formula	case	functional	Ga-C distance (bond that the reaction breaks) [Å]	Ga-C Mayer bond order (bond that the reaction breaks)	Zn-C distance (bond that the reaction breaks) [Å]	Zn-C Mayer bond order (bond that the reaction breaks)	Ga-C distance (bond that the reaction forms) [Å]	Ga-C Mayer bond order (bond that the reaction forms)
pre-reactive complex for gas-phase ligand exchange between Ga(C2H5)(CH3)2 and Zn(C2H5)2 to form Ga(C2H5)2(CH3) and Zn(C2H5)(CH3)	singlet spin state	ωB97X-D3(BJ)	2.00	0.98	2.01	0.84	2.57	0.15